Crystal	Space group	Case	Method	Remark	E_f [eV]
NbMoO4	I-4m2	neutral Nb vacancy, 30-atom cell, from the pure elements	DFT-r2SCAN	-	3.76
Fe3PtPd2Ni2	Cm, monoclinic	neutral V_{Ni} defect, 32-atom supercell, referenced to the pure elements	SevenNet-0 (machine-learned potential)	-	1.14
KPbIrH6	P3m1, trigonal	neutral V_{K} defect, 72-atom supercell, referenced to the pure elements	MACE-MPA-0+D3(BJ) (machine-learned potential)	-	2.08
Ru4Al3B2	P4/mmm, tetragonal	neutral Al_{B} defect, 36-atom supercell, referenced to the pure elements	DFT-r2SCAN	-	1.53
HfNb2TiO8	Pm, monoclinic	neutral V_{Nb} defect (site 2 of 2), 24-atom supercell, referenced to the pure elements	DFT-HSE06	doubtful: it includes the strain energy of another functional's geometry	5.31
W4Mo3	R3m, rhombohedral	neutral V_{W} defect (next to 1 Mo and 7 W), 28-atom simulation cell, Mo-rich chemical potentials	DFT-PBEsol	-	3.44
hexagonal Pm2O3	-	neutral Li_{i} defect, 30-atom simulation cell, Pm-rich chemical potentials	DFT-PBEsol	-	1.72
YPd3Al2	P63/mmc, hexagonal	neutral V_{Al} defect, 36-atom supercell, referenced to the pure elements	optPBE-vdW	doubtful: it includes the strain energy of another functional's geometry	2.02